Simulation summary

Within binary-encounter-Bethe (BEB) theory on G0W0 levels//ωB97X-D3(BJ), gaseous ZrCp (name: (cyclopentadienyl)zirconium) (remark: not checked against measurements; a ground state's spin is unsure) is found to have a total electron-impact ionization cross section at 50 eV of 20.2 Å², a total electron-impact ionization cross section at 70 eV of 20.3 Å², a total electron-impact ionization cross section at 100 eV of 19.0 Å², a total electron-impact ionization cross section at 200 eV of 14.4 Å², a total electron-impact ionization cross section at 500 eV of 8.24 Å² and a total electron-impact ionization cross section at 1000 eV of 4.94 Å².
Within r2SCAN on HSE06 geometries, a complex of a germanium dopant on a zirconium site and a germanium dopant on a zirconium site in monoclinic zirconia (charge -1, spin 1/2, about C1 symmetry, nucleus: O with 1 Ge at 1.83 Å and 2 Zr at 2.11 to 2.18 Å, 1.83 Å from the atom with the most spin) (remark: this charge is never the stable one) is found to have a quadrupole coupling eQVzz/h of ¹⁷O of -4.66 MHz and a net spin on the atom (in its Voronoi cell) of 0.066 electrons.